When Sc on Zr's site next to Sc on Zr's site in monoclinic ZrO2 [P21/c] (charge -1, spin 1/2, about C1 symmetry, nucleus: O with 2 Zr at 2.02 to 2.13 Å and 1 Sc at 2.06 Å, 2.79 Å from the atom with the most spin) is calculated with HSE06 (remark: this charge is never the stable one), the isotropic ¹⁷O hyperfine coupling a is -4.79 MHz, the axial ¹⁷O hyperfine coupling b (A∥ = a + 2b) is -4.31 MHz, the quadrupole coupling eQVzz/h of ¹⁷O is 0.55 MHz, the field-gradient asymmetry η is 0.22, the net spin on the atom (in its Voronoi cell) is 0.023 electrons and the net s spin on the atom (in its PAW sphere) is 0.001 electrons.
We ran PBEsol on HSE06 geometries on Hf on Ge's site next to a vacancy of Ge in α-quartz GeO2 [P3121] (charge -1, spin 1/2, about C1 symmetry, nucleus: O with 1 Ge at 1.70 Å and 1 Hf at 2.02 Å, part of the defect, 3.42 Å from the atom with the most spin) and found that its isotropic ¹⁷O hyperfine coupling a is 0.03 MHz, its axial ¹⁷O hyperfine coupling b (A∥ = a + 2b) is -0.18 MHz, its quadrupole coupling eQVzz/h of ¹⁷O is -6.25 MHz and its net spin on the atom (in its Voronoi cell) is 0.000 electrons.
When La on Zr's site next to N on O's site in ZrSiO4 [I41/amd] (charge 0, spin 1, about Cs symmetry, nucleus: O with 1 Si at 1.58 Å, 1 Zr at 2.15 Å and 1 La at 2.47 Å, 2.67 Å from the atom with the most spin) is calculated with DD-PBE0 on HSE06 geometries (remark: the ground state is unsure), the isotropic ¹⁷O hyperfine coupling a is -0.76 MHz, the axial ¹⁷O hyperfine coupling b (A∥ = a + 2b) is -1.76 MHz, the quadrupole coupling eQVzz/h of ¹⁷O is -3.40 MHz and the net spin on the atom (in its Voronoi cell) is 0.030 electrons.
We ran PBEsol on HSE06 geometries on a substitutional Hg impurity at the Al site (Hg_{Al}) in α-Al₂O₃ (charge +2, spin 1/2, about C1 symmetry, nucleus: O with 3 Al at 1.89 to 2.02 Å and 1 Hg at 2.00 Å, 2.82 Å from the atom with the most spin) and found that its isotropic ¹⁷O hyperfine coupling a is -6.83 MHz, its axial ¹⁷O hyperfine coupling b (A∥ = a + 2b) is -6.98 MHz, its quadrupole coupling eQVzz/h of ¹⁷O is -9.14 MHz and its net spin on the atom (in its Voronoi cell) is 0.038 electrons.
We ran HSE06 on the N–N complex (N_{O}–N_{O}) in MgO (charge -1, spin 1/2, about D2h symmetry, nucleus: O with 6 Mg at 2.07 to 2.11 Å, 3.02 Å from the atom with the most spin, mean of 4 alike) and found that its isotropic ¹⁷O hyperfine coupling a is 1.08 MHz, its axial ¹⁷O hyperfine coupling b (A∥ = a + 2b) is -0.09 MHz, its quadrupole coupling eQVzz/h of ¹⁷O is 0.41 MHz, its field-gradient asymmetry η is 0.29, its net spin on the atom (in its Voronoi cell) is -0.001 electrons and its net p spin on the atom (in its PAW sphere) is -0.001 electrons.
We ran HSE06 on the Ta–Y complex (Ta_{Hf}–Y_{Zr}) in ordered Hf₀.₅Zr₀.₅O₂ [Pc] (polar orthorhombic phase, Hf and Zr in alternate (001) planes, charge +1, spin 1/2, about C1 symmetry, nucleus: O with 2 Hf at 2.09 to 2.13 Å, 1 Zr at 2.20 Å and 1 Y at 3.02 Å, 2.7 Å from the atom with the most spin) (remark: a lower, rearranged state exists) and found that its isotropic ¹⁷O hyperfine coupling a is -8.15 MHz, its axial ¹⁷O hyperfine coupling b (A∥ = a + 2b) is -8.53 MHz, its quadrupole coupling eQVzz/h of ¹⁷O is 0.88 MHz, its field-gradient asymmetry η is 0.44, its net spin on the atom (in its Voronoi cell) is 0.048 electrons and its net s spin on the atom (in its PAW sphere) is 0.001 electrons.
When the N–N complex (N_{O}–N_{O}) in cubic Y₂O₃ (charge +1, spin 1/2, about C2 symmetry, nucleus: O with 4 Y at 2.21 to 2.34 Å, 3.07 Å from the atom with the most spin, mean of 2 alike) is calculated with r2SCAN on HSE06 geometries (remark: in a test radical the isotropic part was over 25% off the all-electron value), the isotropic ¹⁷O hyperfine coupling a is 0.75 MHz and the axial ¹⁷O hyperfine coupling b (A∥ = a + 2b) is -0.15 MHz.
We ran r2SCAN on HSE06 geometries on W on Hf's site next to interstitial H in monoclinic HfO2 [P21/c] (charge -1, spin 1, about C1 symmetry, nucleus: O with 2 Hf at 2.02 to 2.10 Å, 1 W at 2.04 Å and 1 H at 2.13 Å, 2.04 Å from the atom with the most spin) (remark: in a test radical the isotropic part was over 25% off the all-electron value) and found that its isotropic ¹⁷O hyperfine coupling a is -1.40 MHz and its axial ¹⁷O hyperfine coupling b (A∥ = a + 2b) is -2.33 MHz.
When a substitutional Mn impurity at the Ti site (Mn_{Ti}) in rutile TiO₂ (charge +1, spin 2, about C1 symmetry, nucleus: O with 1 Mn at 1.89 Å and 2 Ti at 1.92 to 2.05 Å, 1.89 Å from the atom with the most spin, mean of 4 alike) is calculated with PBEsol on HSE06 geometries (remark: a lower, rearranged state exists), the isotropic ¹⁷O hyperfine coupling a is -0.26 MHz, the axial ¹⁷O hyperfine coupling b (A∥ = a + 2b) is 2.82 MHz, the quadrupole coupling eQVzz/h of ¹⁷O is -2.94 MHz and the net spin on the atom (in its Voronoi cell) is 0.086 electrons.
When a substitutional Bi impurity at the In site (Bi_{In}) in bixbyite In₂O₃ (charge +1, spin 1/2, on the In site with 6 O at a mean 2.19 Å, about C2 symmetry, nucleus: O with 3 In at 2.17 to 2.26 Å and 1 Bi at 2.23 Å, 2.23 Å from the atom with the most spin, mean of 2 alike) is calculated with HSE06, the isotropic ¹⁷O hyperfine coupling a is -52.0 MHz, the axial ¹⁷O hyperfine coupling b (A∥ = a + 2b) is -17.6 MHz, the net spin on the atom (in its Voronoi cell) is 0.105 electrons, the net s spin on the atom (in its PAW sphere) is 0.007 electrons and the net p spin on the atom (in its PAW sphere) is 0.089 electrons.
When a substitutional Ge impurity at the La site (Ge_{La}) in hexagonal La₂O₃ [P3̄m1] (charge 0, spin 1/2, about C3v symmetry, nucleus: O with 5 La at 2.39 to 2.84 Å, 3.39 Å from the atom with the most spin, mean of 3 alike) is calculated with r2SCAN on HSE06 geometries (remark: this charge is never the stable one; in a test radical the isotropic part was over 25% off the all-electron value), the isotropic ¹⁷O hyperfine coupling a is -5.45 MHz and the axial ¹⁷O hyperfine coupling b (A∥ = a + 2b) is -1.34 MHz.
When a substitutional Hg impurity at the Ti site (Hg_{Ti}) in tetragonal SrTiO₃ (charge -1, spin 1/2, about C1 symmetry, nucleus: O with 1 Ti at 1.87 Å, 1 Hg at 2.12 Å and 3 Sr at 2.54 to 3.04 Å, 2.12 Å from the atom with the most spin, mean of 2 alike) is calculated with DD-PBE0 on HSE06 geometries (remark: this charge is never the stable one; some of the distortion may be the host's own), the isotropic ¹⁷O hyperfine coupling a is -51.9 MHz, the axial ¹⁷O hyperfine coupling b (A∥ = a + 2b) is -23.7 MHz, the quadrupole coupling eQVzz/h of ¹⁷O is -5.34 MHz and the net spin on the atom (in its Voronoi cell) is 0.142 electrons.
We ran PBEsol on HSE06 geometries on C on O's site next to Zn on Ga's site in β-Ga2O3 [C2/m] (charge 0, spin 1/2, on the Ga site with 4 O at a mean 1.84 Å and the O site with 3 Ga at a mean 1.87 Å, about C1 symmetry, nucleus: O with 1 C at 1.46 Å and 2 Ga at 2.00 Å, 1.46 Å from the atom with the most spin) and found that its isotropic ¹⁷O hyperfine coupling a is -3.81 MHz, its axial ¹⁷O hyperfine coupling b (A∥ = a + 2b) is -10.4 MHz, its quadrupole coupling eQVzz/h of ¹⁷O is -6.50 MHz and its net spin on the atom (in its Voronoi cell) is 0.061 electrons.
When the Zr–K complex (Zr_{Si}–Kᵢ) in alpha-quartz SiO₂ [P3₂21] (charge 0, spin 1/2, about C1 symmetry, nucleus: O with 1 Si at 1.58 Å and 1 Zr at 1.98 Å, 1.98 Å from the atom with the most spin) is calculated with PBEsol on HSE06 geometries (remark: this charge is never the stable one), the isotropic ¹⁷O hyperfine coupling a is -5.46 MHz, the axial ¹⁷O hyperfine coupling b (A∥ = a + 2b) is -2.09 MHz, the quadrupole coupling eQVzz/h of ¹⁷O is -2.60 MHz and the net spin on the atom (in its Voronoi cell) is 0.044 electrons.
We ran PBEsol on HSE06 geometries on the Ag–N complex (Ag_{Zn}–N_{O}) in ZnO (charge +3, spin 1/2, about Cs symmetry, nucleus: O with 1 N at 1.23 Å, 1.23 Å from the atom with the most spin) and found that its isotropic ¹⁷O hyperfine coupling a is -9.36 MHz, its axial ¹⁷O hyperfine coupling b (A∥ = a + 2b) is -44.8 MHz, its quadrupole coupling eQVzz/h of ¹⁷O is -6.09 MHz and its net spin on the atom (in its Voronoi cell) is 0.292 electrons.
When Sb on Hf's site in HfSiO4 [I41/amd] (charge 0, spin 1/2, about D2d symmetry, nucleus: O with 1 Si at 1.62 Å, 1 Hf at 2.11 Å and 1 Sb at 2.31 Å, 2.31 Å from the atom with the most spin, mean of 4 alike) is calculated with PBEsol on HSE06 geometries (remark: this charge is never the stable one), the isotropic ¹⁷O hyperfine coupling a is -16.2 MHz, the axial ¹⁷O hyperfine coupling b (A∥ = a + 2b) is -8.69 MHz, the quadrupole coupling eQVzz/h of ¹⁷O is 3.05 MHz and the net spin on the atom (in its Voronoi cell) is 0.056 electrons.